DFT results

Within r2SCAN+rVV10, NaZnScCl6 (P-31c, trigonal) is found to have an average electron effective mass of 5.80 m_0.

SrUSn2S6 (R3, rhombohedral) was studied in r2SCAN+rVV10, where its average electron effective mass equals 45.00 m_0.

FrBaNbS4 (P21/m, monoclinic) was studied in r2SCAN+rVV10, where its average electron effective mass equals 2.90 m_0.

perovskite ZnGeO3 (Pnma, orthorhombic) was studied in r²SCAN, where its average electron effective mass equals 0.26 m_0.

Ga2HfCl6 (P-31m, trigonal) was studied in r2SCAN+rVV10, where its average electron effective mass equals 5.50 m_0.

Within r2SCAN+rVV10, VAt2 (P-3m1) is found to have an average electron effective mass of 2.00 m_0.

C7H14N4O5S (P1, triclinic) was studied in r2SCAN+rVV10, where its average electron effective mass equals 3.30 m_0.

Within r2SCAN+rVV10, Rb2CuPuBr6 (C2/m) is found to have an average electron effective mass of 19.00 m_0.

K2EuWO4(PO4) (Ibca, orthorhombic) was studied in r²SCAN, where its average electron effective mass equals 49.00 m_0.

Na4LaCe3S8 (R-3m, rhombohedral) was studied in r²SCAN, where its average electron effective mass equals 10.00 m_0.

Am(CN2)Cl (P21/m) was studied in r²SCAN, where its average electron effective mass equals 9.00 m_0.

foordite (SnNb2O6) was studied in r²SCAN, where its average electron effective mass equals 2.40 m_0.

Within r2SCAN+rVV10, BaLaAuSeS2 (Cmcm, orthorhombic) is found to have an average electron effective mass of 1.00 m_0.

RbKTl2Br4 (P2/m, monoclinic) was studied in r2SCAN+rVV10, where its average electron effective mass equals 0.45 m_0.

Within r2SCAN+rVV10, BaZnOTe (P63mc, hexagonal) is found to have an average electron effective mass of 0.22 m_0.

Within r2SCAN+rVV10, C4H10Al3FNO13P3 (P-1, triclinic) is found to have an average electron effective mass of 0.78 m_0.

Within r2SCAN+rVV10, C7H8N2O4 (P-1, triclinic) is found to have an average electron effective mass of 2.50 m_0.

Ag3In3SnS8 (R-3m, rhombohedral) was studied in r²SCAN, where its average electron effective mass equals 0.40 m_0.

Within r²SCAN, CuCrTiS4 (Cm) is found to have an average electron effective mass of 0.79 m_0.

Within r2SCAN+rVV10, C6H18Cl2N18O4Zn (P3) is found to have an average electron effective mass of 7.20 m_0.

Rb4OIBr (Cmcm, orthorhombic) was studied in r2SCAN+rVV10, where its average electron effective mass equals 0.39 m_0.

Within HSE06 + spin-orbit coupling, Ag2HgSnSe2S2 (Fmm2, orthorhombic) is found to have an average electron effective mass of 0.11 m_0.

Na2Mn2Cl3F3 (R32) was studied in r2SCAN+U, where its average electron effective mass equals 0.48 m_0.

Within r²SCAN, Ba2Mg3H10 (C2/m, monoclinic) is found to have an average electron effective mass of 0.70 m_0.

Cs2(H3PO4)(SeO4) (P21/c, monoclinic) was studied in r²SCAN, where its average electron effective mass equals 0.71 m_0.

Within r²SCAN, Ca7TaSi2N9 (P21/m) is found to have an average electron effective mass of 0.69 m_0.

Within r2SCAN+U, Na3GaCr2O6 (C2/m) is found to have an average electron effective mass of 4.80 m_0.

Within r2SCAN+rVV10, C10H10FNO3S (P-1) is found to have an average electron effective mass of 6.50 m_0.

Within r²SCAN, tetragonal Y2Ge2O7 is found to have an average electron effective mass of 0.48 m_0.

Within r²SCAN, SmMo2SbO9 (C2/c, monoclinic) is found to have an average electron effective mass of 2.90 m_0.

Within r²SCAN, CsCu2Sc3Se6 (C2/m, monoclinic) is found to have an average electron effective mass of 0.83 m_0.

KLiWO4 (Cc, monoclinic) was studied in r²SCAN, where its average electron effective mass equals 1.20 m_0.